Computed values

RPBE + defect scattering theory gives the vacancy-N pair (V_Al–N_i) in monoclinic intermetallic Al8Mo3 (space group C2/m) (vacant Al 4i site, closest neighbor Mo (2.55 Å), cell angle β = 101°) (remark: not checked against measurements; only the initial slope, as a whole at.% may add far less) a direction-averaged residual resistivity per atomic percent in the dilute limit of 172 μΩ cm per at.%.
r2SCAN + defect scattering theory predicts that the vacancy-N pair (V_Al–N_i) in cubic intermetallic Al2Sc (space group Fd-3m) (remark: not checked against measurements) has a residual resistivity increase per at.% of defects, dilute limit of 38.8 μΩ cm per at.%.
PBEsol + defect scattering theory predicts that the vacancy-O pair (V_Hf–O_i) in tetragonal hafnium silicide (Hf2Si) (space group I4/mcm) (remark: not checked against measurements) has a direction-averaged residual resistivity per atomic percent in the dilute limit of 82.9 μΩ cm per at.%.
LAK + defect scattering theory gives O at a vacancy of Os near Os on Al's site in tetragonal intermetallic Os2Al3 (space group I4/mmm) (replacing one 4e Al atom) (remark: not checked against measurements; spin-orbit coupling would change it) a direction-averaged residual resistivity per atomic percent in the dilute limit of 84.7 μΩ cm per at.%.
PBEsol + defect scattering theory predicts that the rearranged defect that began as N on Al's site in Al3Li (space group Pm-3m) (remark: not checked against measurements; a host atom left its site as it relaxed; another form has nearly the same energy) has a residual resistivity increase per at.% of defects, dilute limit of 12.0 μΩ cm per at.%.
PBEsol + defect scattering theory gives C at a vacancy of Au near Au on Al's site in cubic intermetallic AuAl2 (space group Fm-3m) (remark: not checked against measurements; less reliable, as a host atom has left its site; spin-orbit coupling would change it) a residual resistivity increase per at.% of defects, dilute limit of 15.6 μΩ cm per at.%.
r2SCAN + defect scattering theory predicts that the vacancy-N pair (V_Al–N_i) in trigonal intermetallic Pt2Al3 (space group P-3m1) (Al vacancy at Wyckoff 1a) (remark: not checked against measurements; only metastable, as the same atoms are lower as a pair) has a direction-averaged residual resistivity per atomic percent in the dilute limit of 52.4 μΩ cm per at.%, a dρ_0,a/dc (c → 0) of 36.9 μΩ cm per at.% and a specific residual resistivity along the c axis (dilute limit) of 83.5 μΩ cm per at.%.
r2SCAN + defect scattering theory predicts that the vacancy-N pair (V_Zr–N_i) in orthorhombic intermetallic ZrAl (space group Cmcm) (remark: not checked against measurements; only metastable, as the same atoms are lower as a pair) has a direction-averaged residual resistivity per atomic percent in the dilute limit of 52.3 μΩ cm per at.%, a dρ_0,a/dc (c → 0) of 22.8 μΩ cm per at.%, a residual resistivity increase per at.% of defects along [010], dilute limit of 75.6 μΩ cm per at.% and a specific residual resistivity along the c axis (dilute limit) of 58.6 μΩ cm per at.%.
PBEsol + defect scattering theory gives the vacancy-N pair (v_V–N_i) in tetragonal intermetallic Al3V (space group I4/mmm) (Strukturbericht D0_22) (remark: not checked against measurements; only the initial slope, as a whole at.% may add far less) a direction-averaged residual resistivity per atomic percent in the dilute limit of 138 μΩ cm per at.%.
PBEsol + defect scattering theory predicts that interstitial Ti next to a vacancy of Ni in NiSi2 (space group Fm-3m) (in a hole beside the vacant site) (remark: not checked against measurements; the real crystal may never be dilute in its defects) has a residual resistivity increase per at.% of defects, dilute limit of 20.6 μΩ cm per at.%.
r2SCAN + defect scattering theory gives an added Ta atom in tetragonal intermetallic Al3Ta (space group I4/mmm) (on the Al sublattice, displacing the host Al, D0_22 type) (remark: not checked against measurements; only the initial slope, as a whole at.% may add far less; may not be converged with the cell's size; a host atom left its site as it relaxed; spin-orbit coupling would change it) a direction-averaged residual resistivity per atomic percent in the dilute limit of 183 μΩ cm per at.%, a dρ_0,a/dc (c → 0) of 204 μΩ cm per at.% and a specific residual resistivity along the c axis (dilute limit) of 143 μΩ cm per at.%.
PBEsol + defect scattering theory predicts that an O interstitial defect in trigonal intermetallic Ni2Al3 (space group P-3m1) (one host Ni atom pushed out of its lattice position) (remark: not checked against measurements; less reliable, as a host atom has left its site) has a direction-averaged residual resistivity per atomic percent in the dilute limit of 29.3 μΩ cm per at.%.
RPBE + defect scattering theory predicts that the vacancy-N pair (V_Al–N_i) in monoclinic intermetallic CuAl (space group C2/m) (vacant Al 4i site, closest neighbor Cu (2.43 Å), cell angle β = 125°) (remark: not checked against measurements; less reliable, as a host atom has left its site; probably only metastable against splitting into two defects) has a direction-averaged residual resistivity per atomic percent in the dilute limit of 23.2 μΩ cm per at.%.
RPBE + defect scattering theory gives the vacancy-C pair (V_Al–C_i) in tetragonal intermetallic Al3Ti (space group I4/mmm) (D022-type structure, Al vacancy at 4d) (remark: not checked against measurements) a direction-averaged residual resistivity per atomic percent in the dilute limit of 25.0 μΩ cm per at.%.
RPBE + defect scattering theory predicts that an added Sn atom in cubic cobalt silicide (CoSi2) (space group Fm-3m) (on a Si site, having kicked out the Si atom) (remark: not checked against measurements; less reliable, as a host atom has left its site) has a residual resistivity increase per at.% of defects, dilute limit of 17.6 μΩ cm per at.%.
r2SCAN + defect scattering theory gives interstitial N next to a vacancy of Al in Al2Ca (space group Fd-3m) (in a hole beside the vacant site) (remark: not checked against measurements; another form may be the real one; another form has nearly the same energy) a residual resistivity increase per at.% of defects, dilute limit of 27.7 μΩ cm per at.%.